Calculated properties

1. SiH2I2/RhSi(011) (MnP-type, b < a < c setting, Si-terminated) with 15.2 F/nm² preadsorbed, 1.58 nm² cell: r2SCAN+rVV10//rev-vdW-DF2 (remark: the same calculation in rev-vdW-DF2 missed its lab check on clean surfaces; the surface itself rearranges; the layer rearranges into a lower form than its reference; an adsorbed state may be short-lived; the layer has a lower arrangement that the search missed; may include a further rebuilding of the surface; the layer is metastable) adsorbate binding energy (negative = attractive) -0.41 eV
2. amorphous indium gallium zinc oxide with an atomic ratio of In:Ga:Zn = 2:1:3, Zn atom (bonded to 4 O; to 3 O without the defect; 3.81 Å from the defect) at interstitial H (charge -1; as a hydroxyl; nearest metals Ga at 2.3 Å, Zn at 2.6 Å, Ga at 2.6 Å, In at 2.8 Å and In at 2.8 Å): LAK on r2SCAN geometries (remark: such values missed their lab check; a learned potential made the glass; metals trap two of the electrons, and in HSE06 such forms are almost never as stable as charge +1; includes a lasting rearrangement of the glass) ⁶⁷Zn quadrupole coupling C_Q (eQV_zz/h) 25.9 MHz
3. Mo((CH3)3CN)2(N(CH3)2)2* → Mo((CH3)3CN)2(CH3NCH2)(N(CH3)2)* + H* step on Mo(110) with a preadsorbed CO layer of 9.1 nm⁻², 1.75 nm² cell: harmonic transition-state theory on optB88-vdW//rev-vdW-DF2 (remark: the same calculation in rev-vdW-DF2 missed its lab check on clean surfaces' barriers; any barrier to entering the layer is left out; may be too fast, as any rise to the separated fragments isn't counted) log10 of the reactive sticking coefficient at 300 °C, neglecting site blocking by the layer 0.0
4. F-43m BAs containing 5.7×10²⁰ cm⁻³ of S_As defects (1.56% of As sites), periodic array of neutral dopants, at the undoped r2SCAN lattice, no spin-orbit coupling: HSE06 on r2SCAN geometries (remark: not checked against measurements) Fermi level position above the CBM 0.189 eV
5. bixbyite In2O3 (Ia-3), F on O's site next to a vacancy of In, on the In site with 6 O neighbours at a mean 2.19 Å, net spin 1 μB at charge +1 and 0 μB at charge 0: HISS (remark: one charge is never the lowest (negative U); the host also self-traps holes; such barriers missed their lab check, and real ones can be far lower) classical thermal barrier for hole capture from the 1D configuration-coordinate model, starting charge state 0 0.11 eV, ΔE_b for h⁺ capture (Marcus), initial charge state 0 0.09 eV
6. amorphous Al2O3 on amorphous InGaZnO4, O atom (bonded to 1 H at 0.97 Å and 1 Sn at 1.96 Å with an angle of 109°; bonded to the added H and Sn; 1.1 Å into the amorphous InGaZnO4 from the interface) at Sn on Ga's site with added H (charge +2; 1.1 Å into the amorphous InGaZnO4 from the interface) in a stack: HSE06 ΔSCF (remark: atoms' shifts narrowly missed their lab check; one small model of the interface; includes a wider rearrangement of the stack) O 1s CLS vs. the same atom with the defect absent 1.40 eV
7. monoclinic HfO2 (P21/c), Sn on Hf's site next to interstitial Li, net spin 0 μB at charge +1 and 1 μB at charge 0: HSE06 hybrid DFT (remark: one charge is never the lowest (negative U); such values missed their lab check) lattice relaxation energy in charge state +1, starting from the relaxed structure of charge state 0 1.39 eV, Huang–Rhys S of the final charge state +1 after a vertical transition at the geometry of charge state 0 27, ħω_eff, charge state q = +1, along the +1/0 configuration coordinate 46 meV, ħω_eff, charge state q = 0, along the +1/0 configuration coordinate 40 meV
8. amorphous SiO2 with 4.1 OH/nm², reaction O-H* + O-PCl2* → (O)2PCl* + HCl (later ligand exchange; following O-H* + PCl3 → O-PCl2* + HCl; the grafted P is bonded to one O of the surface), 1.45 nm² cell: r2SCAN+rVV10 (remark: one patch of a glass that a learned potential made) Bader charge of the reacting P atom at the transition state 1.82 e, Bader charge of the reacting Cl atom at the transition state -0.62 e
9. zinc blende gallium phosphide, interstitial Cr diffusion, path: the lowest for long-range travel, charge +1: HSE06 hybrid DFT (remark: not checked against measurements) lowest eigenvalue of the saddle-point elastic dipole tensor relative to the orientation-averaged ground state (positive for lattice expansion) -0.2 eV, middle eigenvalue of ΔP = P_saddle − ⟨P_ground state⟩, with ⟨ ⟩ the average over orientations (positive for lattice expansion) 4.3 eV, highest principal value of the activation elastic dipole tensor (saddle point minus orientation-averaged ground state, positive for expansion) 4.3 eV
10. amorphous indium gallium zinc oxide with an atomic ratio of In:Ga:Zn = 1:1:2, Zn atom (neighbours O at 1.85, 1.87 and 1.96 Å; nearest metal Zn at 2.94 Å; 2.37 Å from the defect) at an O vacancy (charge +2; the missing O was bonded to 4 Zn; nearest metals Zn at 1.9 Å, Zn at 2.2 Å, Zn at 2.4 Å, Zn at 2.7 Å and Zn at 2.9 Å): HSE06 on r2SCAN geometries (remark: such values missed their lab check; a learned potential made the glass) ⁶⁷Zn quadrupole coupling C_Q (eQV_zz/h) 52.5 MHz, asymmetry parameter η of the electric field gradient tensor 0.50
11. atomic H on the Si-terminated ZrSi2(021) surface, axes c < a < b, 1.6 H atoms/nm², most stable site: rev-vdW-DF2 (remark: this method missed its lab check on pure metals) energy change per hydrogen atom adsorbed from H2 gas (negative if energy is released) -0.48 eV
12. gaseous BaI, name: barium monoiodide: binary-encounter-Bethe (BEB) theory on G0W0 levels//ωB97X-D3(BJ) (remark: not checked against measurements; too low, as an outer core shell is left out) σ_ion (total, electron impact, 8 eV) 2.62 Å², σ_ion (total, electron impact, 10 eV) 4.41 Å², σ_ion (total, electron impact, 12 eV) 6.65 Å², σ_ion (total, electron impact, 15 eV) 9.09 Å², σ_ion (total, electron impact, 20 eV) 11.4 Å², σ_ion (total, electron impact, 30 eV) 13.2 Å²
13. α-gallium(III) oxide (R-3c), N_O, charge +5, N relaxed off the site, like an interstitial beside a vacancy, no free-carrier scattering, 1e20 defects/cm³, 300 K, relaxation-time approximation: HSE06 (partly with r2SCAN force constants) + T-matrix and Boltzmann transport (remark: the same calculation in r2SCAN missed its lab check on dopants that give free carriers; the defect's scattering is probably a little low) phonon frequency at 50% cumulative lattice thermal conductivity 2.0 THz, phonon mean free path ℓ at which the normalised accumulated κ is 50% 44 nm
14. thermal ALD of MoSi2 on Si-terminated hexagonal MoSi2(10-11) from Mo(N(CH3)2)4, then Si3H8, doses: 10 Pa for 2 s then 100 Pa for 10 s, with 5 s purges: a mean-field microkinetic model on RPBE//rev-vdW-DF2 (worse than guessing on published processes) (remark: this model missed its lab check; growth from the precursor alone may be false; the model has no sink for the precursor's carbon, so any that stays limits growth; saturation is unsure, as dense layers rebuild the surface; no growth of MoSi2; that may be false, as this functional puts deposition too far uphill) net Mo GPC at 400 °C 0.00 atoms/nm², net Si GPC at 400 °C 0.00 atoms/nm²
15. CuAu-I ordered InGaAs2 (P-4m2), Si on Ga's site next to a vacancy of In, In and Ga in alternate (001) planes (the real alloy is mostly random), charge 0, C1 symmetry: RPBE at r2SCAN's lattice average Si–As bond length (4 bonds of the defect Si, 64-site supercell, single k-point) 2.427 Å
16. amorphous In-Ga-Zn oxide (In:Ga:Zn = 1:2:1), O atom (bonded to 1 In, 1 Ga and 1 Zn at 1.81 to 2.06 Å), defect-free, quenched sample 6: HSE06 on r2SCAN geometries (remark: such values missed their lab check; a learned potential made the glass; the sign means little, as η is near 1) ¹⁷O NMR quadrupolar coupling parameter C_Q -5.17 MHz